Computed values

1. tetragonal Co₄Cu intermetallic (I4/m, tetragonal): MACE-MPA-0 (machine-learned potential) (remark: without LO-TO splitting) top zone-centre optical mode 230 cm-1
2. orthorhombic zirconium selenide Zr₃Se (Cmcm, orthorhombic): HSE06 hybrid DFT (remark: without LO-TO splitting) top zone-centre optical mode 237 cm-1
3. Zr2GeC MAX phase (P63/mmc): PET-MAD-S 1.6 (machine-learned potential) (remark: without LO-TO splitting) top zone-centre optical mode 570 cm-1
4. tetragonal TaPd₂In intermetallic (P4/mmm, tetragonal): vdW-DF-cx (remark: without LO-TO splitting) top zone-centre optical mode 168 cm-1
5. hexagonal SrGa₂ (strontium digallide) (P6/mmm, hexagonal), under uniaxial strain of +4.5% in the [1-100] direction, other dimensions fixed: MACE-MPA-0 (machine-learned potential) (remark: without LO-TO splitting) top zone-centre optical mode 172 cm-1
6. ZrSc5AlAs2 (Amm2): PET-MAD-S 1.6 (machine-learned potential) (remark: without LO-TO splitting) top zone-centre optical mode 377 cm-1
7. orthorhombic titanium tin nitride Ti₃SnN (Cmcm, orthorhombic): GGA-PBEsol (remark: without LO-TO splitting) top zone-centre optical mode 622 cm-1
8. monoclinic Pd₂Cu₂Sn intermetallic (C2/m, monoclinic): GGA-PBEsol (remark: without LO-TO splitting) top zone-centre optical mode 206 cm-1
9. SrMg2Zn2 (I4/mmm): HSE06 hybrid DFT (remark: without LO-TO splitting) top zone-centre optical mode 234 cm-1
10. monoclinic yttrium gallium nitride YGaN₂ (C2/m, monoclinic): SevenNet-l3i5+D3(BJ) (machine-learned potential) (remark: without LO-TO splitting) top zone-centre optical mode 623 cm-1
11. trigonal ordered Cd₀.₁₂₅Mg₀.₈₇₅S₀.₇₅Se₀.₂₅ (P3m1, trigonal): SevenNet-l3i5 (machine-learned potential) (remark: without LO-TO splitting) top zone-centre optical mode 375 cm-1
12. monoclinic Sr₅Pt₄ intermetallic (C2/m, monoclinic): MACE-MPA-0 (machine-learned potential) (remark: without LO-TO splitting) top zone-centre optical mode 135 cm-1
13. orthorhombic ordered Y₂Te₀.₇₅Se₀.₂₅ (Amm2, orthorhombic): MACE-MPA-0 (machine-learned potential) (remark: without LO-TO splitting) top zone-centre optical mode 182 cm-1
14. vacancy-ordered double perovskite Cs2HfBr6 (Fm-3m), on the lattice of Cs2PoBr6: GGA-PBEsol (remark: without LO-TO splitting) top zone-centre optical mode 197 cm-1
15. triclinic C₁₈H₁₂N₂Se₂ (P-1, triclinic): rVV10 (remark: without LO-TO splitting) top zone-centre optical mode 3203 cm-1
16. tetragonal zinc tungsten nitride Zn₃WN₄ (I-42m, tetragonal): GGA-PBEsol (remark: without LO-TO splitting) top zone-centre optical mode 871 cm-1
17. Ti5B6 (Cmmm): MACE-MPA-0 (machine-learned potential) (remark: without LO-TO splitting) top zone-centre optical mode 789 cm-1
18. tetragonal YTaPb intermetallic (P4/nmm, tetragonal): HSE06 hybrid DFT (remark: without LO-TO splitting) top zone-centre optical mode 175 cm-1
19. tetragonal iron indium oxide FeInO₄ (I4₁md, tetragonal): CHGNet 0.3.0 (machine-learned potential) (remark: without LO-TO splitting) top zone-centre optical mode 578 cm-1
20. rhombohedral FeNi₂Au intermetallic (R-3m, rhombohedral): PET-OMat-S (machine-learned potential) (remark: without LO-TO splitting) top zone-centre optical mode 289 cm-1
21. CdIn4Sb4S (R3m): PET-OMat-S (machine-learned potential) (remark: without LO-TO splitting) top zone-centre optical mode 269 cm-1
22. HfRuIn5 (P4/mmm): HSE06 hybrid DFT (remark: without LO-TO splitting) top zone-centre optical mode 218 cm-1
23. Ag3Cu4 (I4/mmm): EAM (force field) (remark: doubtful: it relaxed to a cell whose proportions differ from the given one's by over 8%; without LO-TO splitting) top zone-centre optical mode 243 cm-1
24. monoclinic Li₂Al₂GeO₆ (C2/m, monoclinic): SevenNet-l3i5 (machine-learned potential) (remark: without LO-TO splitting) top zone-centre optical mode 667 cm-1